orthorhombic KAu2In in Cmcm was studied in r2SCAN, where its heat of formation equals -0.30 eV atom⁻¹.